crystal  system  theory  remark  initial-state La 3d core-level binding-energy shift relative to the perfect crystal, averaged over 2 atoms 2.8 Å from the defect center [eV]  initial-state La 3d core-level shift ΔEB with respect to the perfect crystal for the atom at 4.0 Å from the defect centre [eV]  initial-state La 3d core-level shift ΔEB with respect to the perfect crystal for the atom at 5.7 Å from the defect centre [eV]  initial-state La 3d core-level shift ΔEB with respect to the perfect crystal for the atom at 5.8 Å from the defect centre [eV]
hexagonal lanthanum(III) oxide  Hf–Zr defect pair (HfLa–ZrLa), charge state 0, at the O site coordinated by 4 La at 2.37–2.45 Å  DFT-r2SCAN  such values missed their lab check, which had only other elements  0.12  0.04  -0.35  -0.36